{"compound": "wurtzite aluminum nitride", "system": "Li substitutional on Al neighboring an Y substitutional on Al (Li_Al–Y_Al)", "method": "PBE0", "remark": "the host may rearrange around Li_Al–Y_Al(+1)", "metastable transition level above valence band (+1/0) [eV]": 1.51}
{"compound": "(011) Ta4W3Fe surface", "space_group": "No. 47", "system": "top layer TaW, then TaW and TaW", "method": "r²SCAN", "work function [eV]": 3.97}
{"compound": "LaY0.375V0.625O3", "space_group": "No. 62", "system": "random alloy", "method": "r2SCAN+U", "volume [Å³/atom]": 13.4}
{"compound": "(110) PrFeGe3 surface", "space_group": "No. 107", "system": "top layer 2 Ge, then PrFeGe and, on the other side, top layer PrFeGe, then 2 Ge", "method": "r²SCAN", "mean surface energy [J/m²]": 1.08, "mean tensile surface stress averaged over directions [N/m]": 0.0}
{"compound": "(11-1) C4H4N4O2Zn surface", "space_group": "No. 14", "system": "top layer half a layer of O2H2, then N, from the bulk band edges", "method": "HSE", "electron affinity [eV]": 1.85}
{"compound": "(110) ordered Mg0.5Zn0.5SiP2 surface", "space_group": "No. 82", "system": "top layer P, then ZnSi, from the bulk band edges", "method": "r²SCAN", "ionization energy [eV]": 5.90}
{"compound": "(11-1) Pd2PbBi surface", "space_group": "No. 8", "system": "top layer Pb, then Pd and, on the other side, top layer Bi, then Pd", "method": "r²SCAN", "mean surface energy [J/m²]": 0.68, "mean tensile surface stress averaged over directions [N/m]": 1.1}
{"compound": "(010) fergusonite lutetium tantalate surface", "space_group": "No. 15", "system": "top layer 2 O, then Lu, from the bulk band edges", "method": "HSE", "ionization energy [eV]": 8.79}
{"compound": "MgCdSeS", "space_group": "R3m", "system": "(10-14) surface, ending in Mg over S, from the bulk band edges", "method": "r2SCAN+rVV10", "ionization energy [eV]": 5.49}
{"compound": "BiInS3", "space_group": "P21/m", "system": "F on S's site, site 2e at 0.43 0.25 0.15, in the growth that favours it most", "method": "r2SCAN+rVV10 with HSE06 band edges", "remark": "further charges may be stable", "formation energy with Fermi level in mid gap [eV]": 0.25}
{"compound": "(100) melilite-type Ba2ZnGe2OS6 surface", "system": "top layer S, then Ba, from the bulk band edges", "method": "r²SCAN", "electron affinity [eV]": 3.70}
{"compound": "In3(PO4)2", "space_group": "No. 220", "system": "H interstitial (H_i), in the growth that favours it most", "method": "r2SCAN with HSE06 band edges", "formation energy with Fermi level in mid gap [eV]": 1.03}
{"compound": "HgIn4P4S", "space_group": "R3m", "system": "In vacancy, site 3a at 0 0 0.6", "method": "r2SCAN+rVV10 with HSE06 band edges", "transition level above valence band (-2/-3) [eV]": 0.94, "transition level below conduction band (-2/-3) [eV]": 0.23}
{"compound": "monoclinic hafnium oxide", "system": "Al substitutional on Hf neighboring a Mg substitutional on Hf (Al_Hf–Mg_Hf)", "method": "PBE0", "remark": "the host may rearrange around Al_Hf–Mg_Hf(0); the host may rearrange around Al_Hf–Mg_Hf(-1)", "transition level above valence band (0/-1) [eV]": 1.23}
{"compound": "Y3ZnAl2", "space_group": "P4/mmm", "system": "(100) surface, ending in 3 Y over ZnAl2 and, on the other side, ending in ZnAl2 over 3 Y", "method": "r²SCAN", "mean surface energy [J/m²]": 1.47, "mean tensile surface stress averaged over directions [N/m]": 1.0}
{"compound": "Sr2YAlTe5", "space_group": "No. 36", "system": "antisite Al on the Y sublattice (Al_Y)", "method": "r2SCAN+rVV10 with HSE06 band edges", "transition level above valence band (+1/0) [eV]": 0.01, "transition level below conduction band (+1/0) [eV]": 1.75, "transition level above valence band (0/-1) [eV]": 1.58, "transition level below conduction band (0/-1) [eV]": 0.18}